First-principles data

- Ru at the Σ5 (001) twist grain boundary in bcc Mo, one solute atom per 0.99 nm²: RPBE (remark: only its sign in r2SCAN was checked against measurements) Rice-Wang change in cleavage work per impurity atom (negative when embrittling), impurity at its minimum-energy site on either cleaved surface 0.01 eV
- Co at the coincidence interface of Rh(111) with Ti-terminated TiN(111), one solute atom per 1.00 nm², matched at 16:13 surface cells, rotated by 13.9°, TiN strained by -0.4% and -0.4%: DFT (r2SCAN) (remark: this method missed its lab check; an idealized interface, with no sites tried inside the TiN; the conductor would break within itself first) Rice-Wang change in work of separation per solute atom, solute on the TiN fracture surface (negative if embrittling) 0.55 eV, change in work of separation per unit area, solute on the TiN fracture surface 0.09 J/m^2
- interstitial N at the coincidence interface of C54 TiSi2(001) with two sheets of graphene, one solute atom per 0.59 nm², matched at 1:4 surface cells, rotated by 0.1°, graphene strained by -2.8% and -3.4%, with a the shortest axis and c the longest: r²SCAN+rVV10 (remark: the same calculation in r2SCAN missed its lab check; an idealized interface, with no sites tried inside the graphene; may not be fully relaxed) Rice-Wang strengthening energy per solute atom (negative if embrittling) with the solute on the graphene fracture surface 5.81 eV, change in the work of separation per area (solute on the graphene fracture surface) 1.58 J/m²
- P on the Si site at the (110) twin boundary in MnP-type NiSi, one solute atom per 0.68 nm²: DFT (PBEsol) (remark: not checked against measurements; the fracture surfaces are metastable) ΔW_sep per solute atom (Rice-Wang), as-cleaved solute site, negative for embrittlement -0.69 eV
- Cl-doped Σ9 (114)[1-10] symmetric tilt grain boundary of fcc Cu, one solute atom per 1.08 nm²: DFT (r2SCAN) (remark: only its sign was checked against measurements) ΔW_sep per solute atom (Rice-Wang), as-cleaved solute site, negative for embrittlement -2.47 eV, W_sep(segregated) − W_sep(clean), as-cleaved solute position -0.36 J/m^2
- substitutional Ta on Co sites at the Σ11 (113)[1-10] symmetric tilt grain boundary of fluorite-type CoSi2, one solute atom per 0.94 nm²: DFT (PBEsol) (remark: not checked against measurements; the fracture surfaces are metastable) Rice-Wang change in cleavage work per impurity atom (negative when embrittling), impurity at its minimum-energy site on either cleaved surface -0.81 eV
- Zn at the coincidence interface of Cu(111) with Ti-terminated TiN(111), one solute atom per 0.66 nm², matched at 4:3 surface cells, rotated by 30°, TiN strained by -2.4% and -2.4%: RPBE (remark: the same calculation in r2SCAN missed its lab check; an idealized interface, with no sites tried inside the TiN; the conductor would break within itself first) Δ(2γ_int) per solute atom in the Rice-Wang model, solute on the Cu fracture surface (negative = embrittling) -0.13 eV
- Rh(Sc) Σ11 (113)/[1-10] symmetric tilt grain boundary, fcc Rh host with Sc at the boundary, one solute atom per 0.84 nm²: RPBE (remark: only its sign in r2SCAN was checked against measurements) Rice-Wang change in cleavage work per impurity atom (negative when embrittling), impurity at its minimum-energy site on either cleaved surface -0.20 eV
- Zr substituting for Ni at the Σ5 (310)[001] symmetric tilt grain boundary in CsCl-type NiAl, one solute atom per 0.78 nm²: DFT (r2SCAN) (remark: not checked against measurements; the host has moments that may be an artifact) Rice-Wang change in cleavage work per impurity atom (negative when embrittling), impurity at its minimum-energy site on either cleaved surface -0.67 eV, change in ideal work of separation per area, solute in its most stable free-surface site on either side -0.14 J/m^2, energy to transfer the solute from a substitutional site in bulk NiAl to its most stable site on either fracture surface -3.34 eV
- Al impurity at the coincidence-matched Rh(111)/Ta(110) (bcc) heterointerface, one solute atom per 0.75 nm², matched at 6:5 surface cells, rotated by 19.5°, Ta strained by -0.4% and -2.4%: DFT (PBEsol) (remark: the same calculation in r2SCAN missed its lab check; an idealized interface, with no sites tried inside the Ta; the conductor would break within itself first) Δ(2γ_int) per solute atom in the Rice-Wang model, solute on the Ta fracture surface (negative = embrittling) 1.90 eV
- Cl substituting for Si at the coincidence interface of tetragonal MoSi2(110) with Ti(0001), one solute atom per 0.71 nm², matched at 4:9 surface cells, rotated by 0.1°, Ti strained by 2.8% and 2.5%: RPBE (remark: the same calculation in r2SCAN missed its lab check; an idealized interface, with no sites tried inside the Ti; a lower structure may exist; a lower, rearranged form isn't counted; the conductor would break within itself first) Rice-Wang change in work of separation per solute atom, solute on the MoSi2 fracture surface (negative if embrittling) -3.03 eV
- fluorine atom occupying an interstitial hole at the Σ3 (112)[1-10] symmetric tilt CSL boundary in CsCl-structure IrAl, one solute atom per 0.88 nm²: DFT (r2SCAN) (remark: not checked against measurements) Rice-Wang change in cleavage work per impurity atom (negative when embrittling), impurity at its minimum-energy site on either cleaved surface -3.73 eV, change in ideal work of separation per area, solute in its most stable free-surface site on either side -0.68 J/m^2, segregation energy at the free surface for the solute in its preferred site on either fracture surface, zero at an interstitial site in bulk IrAl (negative = segregates) -6.15 eV
- N impurity at the (20-21) symmetric tilt boundary with [1-210] tilt axis in hexagonal close-packed Ru, one solute atom per 0.72 nm²: DFT (PBEsol) (remark: only its sign in r2SCAN was checked against measurements) Rice-Wang change in cleavage work per impurity atom (negative when embrittling), impurity at its minimum-energy site on either cleaved surface -1.60 eV
- t-WSi2(110)/Si-terminated 3C-SiC(111) coincidence interface containing interstitial N, one solute atom per 0.71 nm², matched at 4:9 surface cells, rotated by 0.2°, SiC strained by -1.7% and -2.5%: RPBE (remark: the same calculation in r2SCAN missed its lab check; an idealized interface, with no sites tried inside the SiC) Rice-Wang change in work of separation per solute atom, solute on the WSi2 fracture surface (negative if embrittling) -0.57 eV
- Ru at the coincidence heterointerface of Cu(111) on Si-terminated 3C-SiC(111), one solute atom per 0.72 nm², matched at 13:9 surface cells, rotated by 13.9°, SiC strained by -1.4% and -1.4%: DFT (r2SCAN) (remark: this method missed its lab check; an idealized interface, with no sites tried inside the SiC; the conductor would break within itself first; includes a transfer of charge that parted faces wouldn't have) Rice-Wang change in work of separation per solute atom, solute on the SiC fracture surface (negative if embrittling) 0.03 eV, change in work of separation per unit area, solute on the SiC fracture surface 0.01 J/m^2
- Y substituting for Al at the (01-12) twin boundary in corundum Al2O3, charge 0, one solute atom per 0.98 nm²: DD-PBE0 (remark: not checked against measurements) Rice-Wang change in cleavage work per impurity atom (negative when embrittling), impurity at its minimum-energy site on either cleaved surface -1.25 eV
- S substituting for Si at the coincidence interface of tetragonal MoSi2(110) with Si-terminated 3C-SiC(111), one solute atom per 0.71 nm², matched at 4:9 surface cells, rotated by 0.1°, SiC strained by -2% and -2.3%: RPBE (remark: the same calculation in r2SCAN missed its lab check; an idealized interface, with no sites tried inside the SiC; includes a transfer of charge that parted faces wouldn't have) Rice-Wang change in work of separation per solute atom, solute on the SiC fracture surface (negative if embrittling) -1.50 eV
- As replacing Si at the coincidence heterointerface of the tetragonal polymorph of MoSi2, (110) face, and the Ta-terminated (0001) face of WC-prototype TaN, one solute atom per 0.71 nm², matched at 4:9 surface cells, rotated by 0.1°, TaN strained by 2.8% and 2.5%: DFT (r2SCAN) (remark: this method missed its lab check; an idealized interface, with no sites tried inside the TaN; the host has moments that may be an artifact; the conductor would break within itself first) Rice-Wang change in work of separation per solute atom, solute on the MoSi2 fracture surface (negative if embrittling) -0.79 eV, change in work of separation per unit area, solute on the MoSi2 fracture surface -0.18 J/m^2
- interstitial C at the coincidence interface of Al-terminated θ-CuAl2(001) with two sheets of graphene, one solute atom per 1.08 nm², matched at 3:20 surface cells, rotated by 15°, graphene strained by 3.5% and -0.4%: r²SCAN+rVV10 (remark: the same calculation in r2SCAN missed its lab check; an idealized interface, with no sites tried inside the graphene; may not be fully relaxed) Rice-Wang strengthening energy per solute atom (negative if embrittling) with the solute on the graphene fracture surface 4.95 eV, change in the work of separation per area (solute on the graphene fracture surface) 0.74 J/m²
- interstitial F at the coincidence interface of Si-terminated NiSi2(111) with Ti-terminated TiN(111), one solute atom per 0.88 nm², matched at 7:12 surface cells, rotated by 10.9°, TiN strained by -2.8% and -2.8%: DFT (r2SCAN) (remark: this method missed its lab check; an idealized interface, with no sites tried inside the TiN; the conductor would break within itself first) Rice-Wang change in work of separation per solute atom, solute on the TiN fracture surface (negative if embrittling) -2.52 eV, change in work of separation per unit area, solute on the TiN fracture surface -0.46 J/m^2
- Cu at the coincidence boundary between Ru (0001) and hexagonal wurtzite AlN (000-1) terminated by N, one solute atom per 0.76 nm², matched at 4:3 surface cells, rotated by 30°, AlN strained by 0.5% and 0.5%: RPBE (remark: the same calculation in r2SCAN missed its lab check; an idealized interface, with no sites tried inside the AlN; includes a transfer of charge that parted faces wouldn't have) Rice-Wang change in work of separation per solute atom, solute on the AlN fracture surface (negative if embrittling) -0.54 eV
- interstitial O at the coincidence interface of tetragonal MoSi2(110) with Ru(0001), one solute atom per 1.24 nm², matched at 7:19 surface cells, rotated by 4.2°, Ru strained by 1.6% and 1.3%: DFT (r2SCAN) (remark: this method missed its lab check; an idealized interface, with no sites tried inside the Ru; the conductor would break within itself first) Δ(2γ_int) per solute atom in the Rice-Wang model, solute on the Ru fracture surface (negative = embrittling) -2.82 eV, change in work of separation per unit area (solute on the Ru fracture surface) -0.36 J/m^2
- N impurity at the Σ5 (210)[001] symmetric tilt grain boundary in face-centered cubic Ir, one solute atom per 0.83 nm²: RPBE (remark: only its sign in r2SCAN was checked against measurements; the fracture surfaces are metastable) Rice-Wang change in cleavage work per impurity atom (negative when embrittling), impurity at its minimum-energy site on either cleaved surface -2.22 eV
- S substituting for Si at the coincidence interface of tetragonal MoSi2(110) with Ti-terminated TiN(111), one solute atom per 0.71 nm², matched at 4:9 surface cells, rotated by 0.1°, TiN strained by 0.9% and 0.6%: DFT (r2SCAN) (remark: this method missed its lab check; an idealized interface, with no sites tried inside the TiN; the conductor would break within itself first) Rice-Wang change in work of separation per solute atom, solute on the TiN fracture surface (negative if embrittling) -3.00 eV, change in work of separation per unit area, solute on the TiN fracture surface -0.68 J/m^2